Computed values

[PBEsol] Mg2ZrO4 in C2/m, no. 12, neutral Zr-site vacancy, 42-atom cell, from the pure elements: formation enthalpy = 16.69 eV
[HLE16] 2H-MoS2 in P6_3/mmc, no. 194, substitutional La on the Mo site, 1 in 8 (remark: doubtful): total spin moment ms of the cell = 2.997 μ_B